Simulation summary

Calculations on Nb3Ru4Cu [I4/mmm] with DFT (PBEsol) yield a bulk modulus of 252 GPa.
Calculations on La<sub>2</sub>IrNi<sub>2</sub> [Immm, no. 71] with DFT (PBEsol) yield a bulk modulus of 108 GPa.
Calculations on Mg<sub>2</sub>LaGdSc<sub>4</sub>Pt<sub>4</sub> [C2/m, no. 12] with MACE-MPA-0 (machine-learned potential) yield a bulk modulus of 69 GPa.
Calculations on Cd<sub>2</sub>Y<sub>6</sub>Ga<sub>3</sub>Si [I4mm, no. 107] with DFT (PBEsol) yield a bulk modulus of 70 GPa.
With Stillinger-Weber (force field), we obtain for Hg<sub>6</sub>S<sub>2</sub>SeTe<sub>3</sub> [P3m1, no. 156] a bulk modulus of 49 GPa.
With DFT (PBEsol), we obtain for Ba<sub>4</sub>SSe<sub>3</sub> [P4/mmm, no. 123] a bulk modulus of 42 GPa.
With DFT-LDA, we obtain for Sr<sub>4</sub>H<sub>5</sub>F<sub>3</sub> [P-43m, no. 215] a bulk modulus of 56 GPa.
Calculations on LiAg<sub>2</sub>La<sub>3</sub>O<sub>6</sub> [C2/m, no. 12] with MACE-MPA-0 (machine-learned potential) yield a bulk modulus of 84 GPa.
Calculations on Ca<sub>2</sub>Pb<sub>3</sub>Bi<sub>2</sub>O<sub>2</sub> [P-4m2, no. 115] with DFT (PBEsol) yield a bulk modulus of 53 GPa.
With HSE06 hybrid DFT, we obtain for MgSc<sub>2</sub>In [P4/mmm, no. 123] a bulk modulus of 63 GPa.
With r2SCAN meta-GGA, we obtain for Pt4SO3 [I-42m] a bulk modulus of 186 GPa.
Calculations on RbCuS [P6<sub>3</sub>/mmc, no. 194] with DFT (PBEsol) yield a bulk modulus of 47 GPa.
Calculations on CsYTe<sub>2</sub> [P6<sub>3</sub>/mmc, no. 194] with PET-MAD-S 1.6 (machine-learned potential) yield a bulk modulus of 29 GPa.
With PET-OMat-S (machine-learned potential), we obtain for HfZrCrMo<sub>3</sub> [R3m, no. 160] a bulk modulus of 187 GPa.
With DFT (PBEsol), we obtain for NaVNiAs<sub>2</sub> [I-4m2, no. 119] a bulk modulus of 44 GPa.
With PET-OMat-S (machine-learned potential), we obtain for Mg2GeSiAs4 [I-4] a bulk modulus of 54 GPa.
With PET-OMat-S+D3(BJ) (machine-learned potential), we obtain for CaAgSCl [R-3m, no. 166] a bulk modulus of 33 GPa.
Calculations on ScCuZnAl [F-43m, no. 216] with HSE06 hybrid DFT yield a bulk modulus of 98 GPa.
With DFT (PBEsol), we obtain for Al<sub>2</sub>Ga<sub>2</sub>P<sub>2</sub>NSb [Pmm2, no. 25] a bulk modulus of 76 GPa.
Calculations on TiFeNiAl [F-43m, no. 216] with EAM (force field) yield a bulk modulus of 113 GPa.
Calculations on WRuCo2 [I-4m2] with PET-OMat-S (machine-learned potential) yield a bulk modulus of 244 GPa.
Calculations on W<sub>2</sub>Cu [P-3m1, no. 164] with SevenNet-0 (machine-learned potential) yield a bulk modulus of 253 GPa.
With Stillinger-Weber (force field), we obtain for ZnHg<sub>4</sub>S<sub>2</sub>Te<sub>3</sub> [R3m, no. 160] a bulk modulus of 51 GPa.
Calculations on ZnHg3W2O8 [P1] with DFT (PBEsol) yield a bulk modulus of 50 GPa.